Calculations on a Ga atom (bonded to 4 O; 3.85 Å from the defect) at an O vacancy holding two H (charge 0; as two H on metals; the missing O was bonded to 1 Ga and 3 Zn; nearest metals Ga at 1.8 Å, Zn at 2.1 Å, Zn at 2.2 Å, Zn at 3.1 Å and Zn at 3.2 Å) in amorphous Ga-Zn oxide (Ga:Zn = 1:2) with HSE06 on r²SCAN geometries (remark: such values missed their lab check; a learned potential made the glass; includes a lasting rearrangement of the glass) yield a gallium-71 quadrupolar coupling C_Q of 9.6 MHz.

Calculations on a Ga atom (bonded to 5 O; to 4 O without the defect; 2.55 Å from the defect) at interstitial H (charge -1; as a hydroxyl; nearest metals Ga at 2.4 Å, Ga at 2.5 Å, Ga at 2.8 Å, Ga at 3.0 Å and Ga at 3.0 Å) in amorphous Ga2O3 with HSE06 on r²SCAN geometries (remark: such values missed their lab check; a learned potential made the glass; metals trap two of the electrons; includes a lasting rearrangement of the glass) yield a gallium-71 quadrupolar coupling C_Q of 19.0 MHz.

Calculations on a Ga atom (bonded to 5 O; 3.78 Å from the defect) at an O vacancy (charge +2; the missing O was bonded to 2 Ga and 1 Zn; nearest metals Ga at 1.6 Å, Ga at 2.4 Å, Zn at 2.8 Å, Ga at 3.4 Å and Ga at 3.6 Å) in a-Ga-Zn-O (cation ratio Ga:Zn = 5:1) with r2SCAN meta-GGA (remark: such values missed their lab check; a learned potential made the glass) yield a gallium-71 quadrupolar coupling C_Q of -30.2 MHz and a ηQ of 0.15.

Calculations on a Ga atom (bonded to 4 O; 3.87 Å from the defect) at interstitial H (charge -1; as a hydroxyl; nearest metals Zn at 2.6 Å, Ga at 2.6 Å, Zn at 2.7 Å, Zn at 2.8 Å and Ga at 2.9 Å) in a-Ga-Zn-O (cation ratio Ga:Zn = 1:1) with r2SCAN meta-GGA (remark: such values missed their lab check; a learned potential made the glass; metals trap two of the electrons) yield a gallium-71 quadrupolar coupling C_Q of 24.5 MHz and a ηQ of 0.34.